Simulation summary

Sc3Rh4Zn [R-3m], (10-11) surface, ending in Zn over Rh by r²SCAN => E$_{vac}$ − E$_F$ 3.98 eV
Ba [Im-3m], (211) surface, ending in half a plane of Ba over Ba by r²SCAN => E$_{vac}$ − E$_F$ 2.31 eV [observed: Ba (bcc, Im-3m): work function = 2.5 eV (photoelectric)]
ZrRuAs [P-62m], (0001) surface, ending in Ru3As2 over Zr3As by r²SCAN => E$_{vac}$ − E$_F$ 4.96 eV
Ge$_3$La$_5$(10$\bar{1}$0) surface [P6$_3$/mcm], outermost layer Ge, subsurface La by r²SCAN => E$_{vac}$ − E$_F$ 3.61 eV
UH12C8O6(011) surface [P-1], terminated by H over C and 2 H by r²SCAN+rVV10 => E$_{vac}$ − E$_F$ 4.55 eV
Ba$_2$IrPtZn$_6$(110) surface [Fm$\bar{3}$m], outermost layer Ba$_2$IrPtZn$_2$, subsurface 4 Zn by r²SCAN => E$_{vac}$ − E$_F$ 2.86 eV
CaRh$_5$Sc$_4$(101) surface [P4/mmm], outermost layer a half-occupied layer of CaRh, subsurface ScRh by r²SCAN => E$_{vac}$ − E$_F$ 3.10 eV
ZrCu4Ag [F-43m], (110) surface, ending in ZrCu2Ag over 2 Cu by r²SCAN => E$_{vac}$ − E$_F$ 3.89 eV